Calculations on V4CrCo3 in P4/mmm, tetragonal ((001) plane strained biaxially by -2%) with PBEsol yield a length of lattice vector a of 2.809 angstrom, a lattice constant c of 11.65 angstrom, a volumetric mass density of 7.816 g/cm^3, an average nearest-neighbor distance of 2.457 angstrom, a shortest center-to-vertex distance in the V coordination polyhedron of 2.434 angstrom and a longest center-to-vertex distance in the V coordination polyhedron of 2.950 angstrom.
With PBEsol, we obtain for ordered In0.5Ga0.5P0.5Sb0.5 in Pmmm, orthorhombic a length of lattice vector a of 3.628 angstrom, a b of 4.576 angstrom, a lattice constant c of 5.077 angstrom, a volumetric mass density of 6.644 g/cm^3 and an average nearest-neighbor distance of 2.920 angstrom.